DFT results

compound; symmetry; case; functional; remark; result
monoclinic SSiTe; P21/c, no. 14; ultrathin sheet, 2-layer; r2SCAN+D3(BJ); -; ionization potential (IP) 5.81 eV
tetragonal Al2Ir2MnNiTi2; P-4m2, no. 115; Pt-for-Ni substitution (PtNi), sublattice concentration 1/4; r2SCAN+SOC; -; density of states within about 0.4 eV of the Fermi energy 0.365 states/eV per atom
orthorhombic scandium silver selenide ScAgSe2; P212121, no. 19; (010) surface plane, film thickness 9.8 Å; HISS; -; E_vac − E_CBM 3.84 eV
tetragonal Y-Pt-Zn-Ga compound Y2Pt3ZnGa4; P-4m2, no. 115; neutral Zn on the Y site (ZnY), 30-atom supercell; r2SCAN+SOC; -; density of states within about 0.4 eV of the Fermi energy 0.445 states/eV per atom
ScPd9Ag2; P4/mmm; neutral Ag vacancy, 24-atom cell; optB86b-vdW; -; density of states within about 0.4 eV of the Fermi energy 0.905 states/eV per atom
antiperovskite Ca3GeN; -; neutral vacant N site (VN), 35-site supercell, all Δμ = 0 relative to the elemental phases; vdW-DF3-opt2; doubtful: it includes the strain energy of another functional's geometry; formation energy E_f 1.63 eV
monoclinic La6S2SbTe3; C2/m, no. 12; Se-for-S substitution (SeS), sublattice concentration 1/6; DFT (PBEsol); -; density of states within about 0.4 eV of the Fermi energy 0.546 states/eV per atom
triclinic HInS; P-1, no. 2; neutral Li interstitial (Li_{i}), 24-site supercell, all Δμ = 0 relative to the elemental phases; r2SCAN+D3(BJ); doubtful: it includes the strain energy of another functional's geometry; formation energy E_f -0.66 eV